Simulation summary

Within optB88-vdW, W2SnS4Se2 (P3m1) is found to have a DOS near E_F (about ±0.2 eV) of 0.178 states/eV per atom. Hf2Pd3Ag (P4mm) (under uniaxial strain of +1% in the [001] direction, other dimensions fixed) was studied in HSEsol+SOC, where its DOS near E_F (about ±0.2 eV) equals 0.264 states/eV per atom, its energy difference ΔE with respect to the unstrained lattice equals 1.473 meV/atom and its longitudinal stress in uniaxial tension (+) or compression (−) equals 2.695 GPa. Within PBEsol, Zn2N (Pnnm) is found to have a DOS near E_F (about ±0.2 eV) of 0.378 states/eV per atom, an isotropic shear modulus μ (Hill approximation) of 21.74 GPa, a Young's modulus (Voigt–Reuss–Hill average) of 61.65 GPa, a Voigt-Reuss-Hill Poisson ratio ν_VRH of 0.418, a polycrystalline longitudinal sound velocity of 4.797 km/s and a transverse wave speed c_T in a polycrystalline solid of 1.804 km/s. AuCu4 (I4/m) was studied in WC, where its DOS near E_F (about ±0.2 eV) equals 0.300 states/eV per atom. Within r2SCAN, V4MoAl (P4/mmm) (pressurized to 2 GPa) is found to have a DOS near E_F (about ±0.2 eV) of 0.768 states/eV per atom. Within HSE12, Hf2Au2CuZnAl2 (P-4m2) is found to have a DOS near E_F (about ±0.2 eV) of 0.277 states/eV per atom. Within SOGGA, BaAgF6 (R-3m) is found to have a DOS near E_F (about ±0.2 eV) of 0.635 states/eV per atom. V3Mo (Immm) was studied in HSE06, where its DOS near E_F (about ±0.2 eV) equals 0.988 states/eV per atom and its mean Fermi velocity ⟨v_F⟩ equals 4.243 10⁵ m/s. ZrV3C4 (Pm-3m) was studied in WC, where its DOS near E_F (about ±0.2 eV) equals 0.562 states/eV per atom, its isotropic shear modulus μ (Hill approximation) equals 193.4 GPa, its Young's modulus (Voigt–Reuss–Hill average) equals 472.1 GPa, its c11 equals 590.4 GPa, its c12 equals 126.7 GPa and its c44 equals 171.3 GPa. Within LDA, PtAg3 (Pm-3m) (pressurized to 8 GPa) is found to have a DOS near E_F (about ±0.2 eV) of 0.308 states/eV per atom and a mean Fermi velocity ⟨v_F⟩ of 7.979 10⁵ m/s. Within optB86b-vdW, BaSr2InO (P4/mmm) is found to have a DOS near E_F (about ±0.2 eV) of 0.805 states/eV per atom. Within MN15-L, Ni3Ag3O4 (R-3m) is found to have a DOS near E_F (about ±0.2 eV) of 0.592 states/eV per atom, a DOS spin polarization near E_F of -97.01 % and a largest single-site spin moment (m_max) of 1.377 Bohr magnetons. Within r2SCAN, GaGe (Cmc21) is found to have a DOS near E_F (about ±0.2 eV) of 0.150 states/eV per atom, an unscreened plasma energy averaged over polarisation directions of 5.372 eV, an orientationally averaged ρλ figure of merit of 23.88 10⁻¹⁶ Ω m² and a mean Fermi velocity ⟨v_F⟩ of 10.56 10⁵ m/s. SrRhAl4Si2 (P4/mmm) was studied in PBEsol, where its DOS near E_F (about ±0.2 eV) equals 0.226 states/eV per atom, its isotropic shear modulus μ (Hill approximation) equals 57.21 GPa, its Young's modulus (Voigt–Reuss–Hill average) equals 142.8 GPa, its c11 equals 165.0 GPa, its c12 equals 53.13 GPa and its c13 equals 63.21 GPa. Ag2ZnVTe4 (I-4) was studied in r2SCAN, where its DOS near E_F (about ±0.2 eV) equals 0.308 states/eV per atom, its DOS spin polarization near E_F equals 94.51 % and its largest single-site spin moment (m_max) equals 1.599 Bohr magnetons. Within PBEsol+SOC, Ga3NAs2 (P3m1) is found to have a DOS near E_F (about ±0.2 eV) of 0.093 states/eV per atom.